First-principles data

With r2SCAN+rVV10, we obtain for Lu₂H₅ (R-3m, no. 166) a density of 9.64 g/cm³, an energy above competing phases of 35 meV/atom, a cohesive energy of 3.69 eV/atom and a states at Fermi level of 0.10 per eV per atom.
With r2SCAN meta-GGA, we obtain for Ba4Ir4B3 (Cm) a density of 9.41 g/cm³, a cohesive energy of 5.44 eV/atom and a states at Fermi level of 0.373 per eV per atom.
Calculations on bromine monofluoride (BrF) (Pnma, no. 62) with r2SCAN+rVV10 yield a density of 3.77 g/cm³, an energy above competing phases of 166 meV/atom and a cohesive energy of 1.66 eV/atom.
Calculations on Al₈Ag₄Cu (I4mm, no. 107) with r2SCAN+rVV10 yield a density of 5.78 g/cm³, an energy above competing phases of 41 meV/atom, a cohesive energy of 3.63 eV/atom and a states at Fermi level of 0.31 per eV per atom.
Calculations on InRuTb₂ (Fm-3m, no. 225) with r2SCAN meta-GGA yield a density of 9.67 g/cm³, an energy above competing phases of 134 meV/atom and a states at Fermi level of 0.52 per eV per atom.
Calculations on Al₄GaAs₅ (Imm2, no. 44) with r2SCAN+rVV10 yield a density of 4.04 g/cm³, an energy above competing phases of 2 meV/atom and a cohesive energy of 3.90 eV/atom.
With r2SCAN meta-GGA, we obtain for NaKTeS₂ (Cmc2₁, no. 36) a density of 3.14 g/cm³, an energy above competing phases of 61 meV/atom and a cohesive energy of 2.89 eV/atom.
With r2SCAN+rVV10, we obtain for AlReSi (P4/nmm, no. 129) a density of 9.94 g/cm³, an energy above competing phases of -130 meV/atom and a cohesive energy of 6.04 eV/atom.
With r2SCAN+rVV10, we obtain for sodium tellurite (Na₂TeO₃) (P2₁/c, no. 14) a density of 4.30 g/cm³ and a cohesive energy of 3.86 eV/atom.
Calculations on IrCaRbH₆ (F-43m, no. 216) with DFT (PBEsol) yield a density of 4.78 g/cm³.
Calculations on CoMoN2 (P-6m2) with r2SCAN meta-GGA yield a density of 7.87 g/cm³, an energy above competing phases of 128 meV/atom, a cohesive energy of 5.21 eV/atom and a states at Fermi level of 0.12 per eV per atom.
With r2SCAN meta-GGA, we obtain for Sn₂Sc (I4₁/amd, no. 141) a density of 6.64 g/cm³, an energy above competing phases of -10 meV/atom, a cohesive energy of 3.99 eV/atom and a states at Fermi level of 0.47 per eV per atom.
Experimentally, PbBe2P2O8 (P21/c) has a density of 4.504 g/cm³ (hurlbutite type, calculated from X-ray cell, X-ray diffraction). Calculations on PbBe₂P₂O₈ (P2₁/c, no. 14) with r2SCAN+rVV10 yield a density of 4.59 g/cm³, an energy above competing phases of -51 meV/atom and a cohesive energy of 5.72 eV/atom.
With r2SCAN meta-GGA, we obtain for Hg₃CuMg₅ (P-62m, no. 189) a density of 7.41 g/cm³, a cohesive energy of 1.65 eV/atom and a states at Fermi level of 0.287 per eV per atom.
In the lab, Ti3Al (P63/mmc) shows a density of 4.3 g/cm³ (stoichiometric binary). Calculations on D019 trititanium aluminide with r2SCAN meta-GGA yield a density of 4.26 g/cm³, an energy above competing phases of -41 meV/atom and a states at Fermi level of 0.54 per eV per atom.
As measured, HgO (Pnma) has a density of 11.14 g/cm³ (293 K, red form). With rev-vdW-DF2, we obtain for montroydite (HgO) (Pnma) a density of 10.61 g/cm³.